First-principles data

Formula	System	Method	Remark	Result
gas-phase reaction Cu(nacnac)(PH3) → Cu(nacnac) + PH3	nacnac: N,N'-dimethyl-2,4-pentanediiminato	CCSD(T)//PBE0-D3(BJ)	-	bond dissociation enthalpy at 298 K 99.8 kJ/mol
gas-phase reaction TaCl3(OiPr)2 → TaCl3(OiPr) + OiPr	-	ωB97M-V//PBE0-D3(BJ)	not checked against measurements	bond dissociation enthalpy at 298 K 406.7 kJ/mol; Gibbs energy of reaction at 298 K and 1 bar 346 kJ/mol; Gibbs energy of reaction at 500 K and 1 bar 303 kJ/mol; Gibbs energy of reaction at 700 K and 1 bar 260 kJ/mol
gas-phase reaction TiCp2I2 → TiCp2I + I	-	CCSD(T)//PBE0-D3(BJ)	-	bond dissociation enthalpy at 298 K 197.4 kJ/mol
the gas-phase reaction SeH(OtBu) → SeH + OtBu	-	PBE0-D3(BJ)	not checked against measurements	bond dissociation enthalpy at 298 K 208.3 kJ/mol; reaction entropy at 298 K and 1 bar 151 J/(mol K)